DFT results

r²SCAN predicts that gadolinite (Be2FeO10Si2Y2) has a bulk modulus of 158 GPa.